DFT results

| formula | space group | functional | result |
|---|---|---|---|
| TlSc3(BO3)4 | R32, no. 155 | r²SCAN+rVV10 | conduction-band density of states effective mass 0.75 m_0; hole density-of-states effective mass 11.32 m_0; smallest vertical gap to the next band up among states near the conduction band edge 3.68 eV; lightest principal electron mass 0.68 m_0; effective electron mass mn* in the direction of largest mass 1.06 m_0; splitting between the spin-up and spin-down conduction band minima 0.00 eV |
| CsKAgNbS4 | C2/c | r²SCAN, without spin-orbit coupling, at 300 K | conduction-band density of states effective mass 4.45 m_0; hole density-of-states effective mass 4.80 m_0 |
| HoAlTeO6 | P312, no. 149 | r²SCAN+rVV10 | conduction-band density of states effective mass 0.52 m_0; hole density-of-states effective mass 13.49 m_0; smallest vertical gap to the next band up among states near the conduction band edge 3.35 eV; lightest principal electron mass 0.53 m_0; effective electron mass mn* in the direction of largest mass 0.57 m_0; splitting between the spin-up and spin-down conduction band minima 0.00 eV |
| Sn3(SO4)2(SeO4)4 | P-3, no. 147 | r²SCAN+rVV10 | conduction-band density of states effective mass 0.61 m_0; hole density-of-states effective mass 21.24 m_0; smallest vertical gap to the next band up among states near the conduction band edge 0.09 eV; lightest principal electron mass 0.57 m_0; effective electron mass mn* in the direction of largest mass 0.91 m_0; splitting between the spin-up and spin-down conduction band minima 0.00 eV |
| calcium bismuth oxide (Ca4Bi2O9) | P-3c1, no. 165 | r2SCAN | conduction-band density of states effective mass 0.51 m_0; hole density-of-states effective mass 7.38 m_0; smallest vertical gap to the next band up among states near the conduction band edge 0.41 eV; lightest principal electron mass 0.54 m_0; effective electron mass mn* in the direction of largest mass 0.54 m_0; splitting between the spin-up and spin-down conduction band minima 0.00 eV |
| lithium copper aluminum sulfide (Li3Cu2Al5S10) | P21, no. 4 | r2SCAN | conduction-band density of states effective mass 0.35 m_0; hole density-of-states effective mass 7.22 m_0; smallest vertical gap to the next band up among states near the conduction band edge 0.26 eV; lightest principal electron mass 0.30 m_0; effective electron mass mn* in the direction of largest mass 0.47 m_0; splitting between the spin-up and spin-down conduction band minima 0.00 eV |
| aluminum tantalate | I41md, no. 109 | r²SCAN+rVV10 | conduction-band density of states effective mass 1.58 m_0; hole density-of-states effective mass 1.77 m_0; smallest vertical gap to the next band up among states near the conduction band edge 0.59 eV; lightest principal electron mass 0.71 m_0; effective electron mass mn* in the direction of largest mass 2.43 m_0; splitting between the spin-up and spin-down conduction band minima 0.00 eV |
| BaB2Se6 | Cmce, no. 64 | r²SCAN+rVV10 | conduction-band density of states effective mass 2.23 m_0; hole density-of-states effective mass 0.73 m_0; smallest vertical gap to the next band up among states near the conduction band edge 0.13 eV; lightest principal electron mass 0.78 m_0; effective electron mass mn* in the direction of largest mass 4.28 m_0; splitting between the spin-up and spin-down conduction band minima 0.00 eV |
| Ba4Hf3O9F2 | P4/nmm, no. 129 | r²SCAN+rVV10 | conduction-band density of states effective mass 2.84 m_0; hole density-of-states effective mass 2.19 m_0; smallest vertical gap to the next band up among states near the conduction band edge 0.02 eV; lightest principal electron mass 1.35 m_0; splitting between the spin-up and spin-down conduction band minima 0.00 eV; CB to CB+1 separation ΔE at the CBM k-point 0.12 eV |
| zinc beryllium sulfide (ZnBeS2) | Pmn21, no. 31 | r²SCAN, without spin-orbit coupling, at 300 K | conduction-band density of states effective mass 0.45 m_0; hole density-of-states effective mass 2.03 m_0 |
| La3AgSiSe7 | P63 | r²SCAN+rVV10, without spin-orbit coupling, at 300 K | conduction-band density of states effective mass 1.56 m_0; hole density-of-states effective mass 2.22 m_0 |
| CsGaSe2-mC16 | - | r²SCAN+rVV10, without spin-orbit coupling, at 300 K | conduction-band density of states effective mass 1.41 m_0; hole density-of-states effective mass 2.93 m_0 |
| TlGaF6 | R-3 | r²SCAN+rVV10 | conduction-band density of states effective mass 0.56 m_0; hole density-of-states effective mass 10.46 m_0; lightest principal electron mass 0.53 m_0; effective electron mass mn* in the direction of largest mass 0.60 m_0; splitting between the spin-up and spin-down conduction band minima 0.00 eV; smallest separation ΔE_min to the next band for near-edge hole states 0.04 eV |
| zinc selenate | Pnma, no. 62 | r²SCAN+rVV10 | conduction-band density of states effective mass 0.43 m_0; hole density-of-states effective mass 5.06 m_0; smallest vertical gap to the next band up among states near the conduction band edge 1.67 eV; lightest principal electron mass 0.38 m_0; effective electron mass mn* in the direction of largest mass 0.50 m_0; splitting between the spin-up and spin-down conduction band minima 0.00 eV |
| silver bismuth ruthenium fluoride (Ag20Bi3RuF32) | I-4, no. 82 | r²SCAN, without spin-orbit coupling, at 300 K | conduction-band density of states effective mass 13.57 m_0; hole density-of-states effective mass 21.24 m_0 |
| Li2AlBS4 | I-4, no. 82 | a calculation of effective masses (r²SCAN on HSE06's structure, without spin-orbit coupling) | conduction-band density of states effective mass 0.44 m_0; hole density-of-states effective mass 1.27 m_0; average hole effective mass 1.14 m_0; smallest vertical gap to the next band up among states near the conduction band edge 1.72 eV; lightest principal electron mass 0.40 m_0; effective electron mass mn* in the direction of largest mass 0.47 m_0 |
| AgAl3AsPS2 | Pmc21 | r²SCAN, without spin-orbit coupling, at 300 K | conduction-band density of states effective mass 1.20 m_0; hole density-of-states effective mass 1.78 m_0 |
| ordered Mg0.8Zn0.2S | P21, no. 4 | r2SCAN | conduction-band density of states effective mass 0.27 m_0; hole density-of-states effective mass 1.93 m_0; smallest vertical gap to the next band up among states near the conduction band edge 0.96 eV; lightest principal electron mass 0.27 m_0; effective electron mass mn* in the direction of largest mass 0.28 m_0; splitting between the spin-up and spin-down conduction band minima 0.00 eV |
| MgAlSbTe | Pmn21 | r²SCAN+rVV10, at 300 K | conduction-band density of states effective mass 0.63 m_0; hole density-of-states effective mass 1.32 m_0 |
| lithium copper aluminum sulfide (LiCuAl2S4) | P21, no. 4 | r2SCAN | conduction-band density of states effective mass 0.37 m_0; hole density-of-states effective mass 2.43 m_0; smallest vertical gap to the next band up among states near the conduction band edge 0.13 eV; lightest principal electron mass 0.33 m_0; effective electron mass mn* in the direction of largest mass 0.43 m_0; splitting between the spin-up and spin-down conduction band minima 0.00 eV |
| magnesium beryllium sulfide (Mg3BeS4) | Pmn21, no. 31 | a calculation of effective masses (r²SCAN on HSE06's structure, without spin-orbit coupling) | conduction-band density of states effective mass 0.30 m_0; hole density-of-states effective mass 1.88 m_0; average hole effective mass 1.45 m_0; smallest vertical gap to the next band up among states near the conduction band edge 0.57 eV; lightest principal electron mass 0.29 m_0; effective electron mass mn* in the direction of largest mass 0.33 m_0 |
| strontium samarium gallium oxide (SrSmGaO4) | Pna21, no. 33 | r2SCAN | conduction-band density of states effective mass 0.46 m_0; hole density-of-states effective mass 6.18 m_0; average effective mass of holes with the r²SCAN functional 2.14 m_0; smallest vertical gap to the next band up among states near the conduction band edge 0.22 eV; lightest principal electron mass 0.38 m_0; effective electron mass mn* in the direction of largest mass 0.70 m_0 |
| zinc beryllium sulfide (ZnBe2S3) | Cmc21, no. 36 | r2SCAN | conduction-band density of states effective mass 1.11 m_0; hole density-of-states effective mass 1.53 m_0; smallest vertical gap to the next band up among states near the conduction band edge 0.63 eV; lightest principal electron mass 0.38 m_0; effective electron mass mn* in the direction of largest mass 1.06 m_0; splitting between the spin-up and spin-down conduction band minima 0.00 eV |
| beryllium gallium selenide (BeGa2Se4) | I-4, no. 82 | r²SCAN+rVV10, without spin-orbit coupling, at 300 K | conduction-band density of states effective mass 0.30 m_0; hole density-of-states effective mass 1.85 m_0 |
| Zn2SiO4 | I-42d | r²SCAN+rVV10 | conduction-band density of states effective mass 0.35 m_0; hole density-of-states effective mass 15.07 m_0; smallest vertical gap to the next band up among states near the conduction band edge 3.81 eV; lightest principal electron mass 0.35 m_0; effective electron mass mn* in the direction of largest mass 0.38 m_0; splitting between the spin-up and spin-down conduction band minima 0.00 eV |
| InAlTeO6 | P-31c, no. 163 | r²SCAN+rVV10 | conduction-band density of states effective mass 0.31 m_0; hole density-of-states effective mass 22.58 m_0; smallest vertical gap to the next band up among states near the conduction band edge 1.71 eV; lightest principal electron mass 0.30 m_0; effective electron mass mn* in the direction of largest mass 0.33 m_0; splitting between the spin-up and spin-down conduction band minima 0.00 eV |
| NaTlBi2Ti2O8 | P21 | r²SCAN+rVV10 | conduction-band density of states effective mass 3.12 m_0; hole density-of-states effective mass 1.79 m_0; smallest vertical gap to the next band up among states near the conduction band edge 0.00 eV; lightest principal electron mass 0.85 m_0; splitting between the spin-up and spin-down conduction band minima 0.00 eV; CB to CB+1 separation ΔE at the CBM k-point 0.00 eV |
| cesium gold iodide (Cs4AuI3) | Im-3m, no. 229 | r²SCAN+rVV10 | conduction-band density of states effective mass 1.49 m_0; hole density-of-states effective mass 2.78 m_0; smallest vertical gap to the next band up among states near the conduction band edge 0.90 eV; lightest principal electron mass 0.43 m_0; effective electron mass mn* in the direction of largest mass 0.43 m_0; splitting between the spin-up and spin-down conduction band minima 0.00 eV |
| LiAlSi2N4 | Pc, no. 7 | a calculation of effective masses (r²SCAN on HSE06's structure, without spin-orbit coupling) | conduction-band density of states effective mass 0.42 m_0; hole density-of-states effective mass 1.92 m_0; average hole effective mass 1.64 m_0; smallest vertical gap to the next band up among states near the conduction band edge 0.65 eV; lightest principal electron mass 0.38 m_0; effective electron mass mn* in the direction of largest mass 0.48 m_0 |
| GeAs2O7 | P21/c | r²SCAN+rVV10 | conduction-band density of states effective mass 0.48 m_0; hole density-of-states effective mass 11.19 m_0; smallest vertical gap to the next band up among states near the conduction band edge 0.96 eV; lightest principal electron mass 0.43 m_0; effective electron mass mn* in the direction of largest mass 0.53 m_0; splitting between the spin-up and spin-down conduction band minima 0.00 eV |
| Cs2Ge2Se5 | I-42m, no. 121 | r²SCAN+rVV10, without spin-orbit coupling, at 300 K | conduction-band density of states effective mass 0.84 m_0; hole density-of-states effective mass 1.49 m_0 |
| calcium tin fluoride (CaSnF6) | P-31c, no. 163 | r2SCAN | conduction-band density of states effective mass 0.76 m_0; hole density-of-states effective mass 34.62 m_0; smallest vertical gap to the next band up among states near the conduction band edge 0.72 eV; lightest principal electron mass 0.76 m_0; effective electron mass mn* in the direction of largest mass 0.79 m_0; splitting between the spin-up and spin-down conduction band minima 0.00 eV |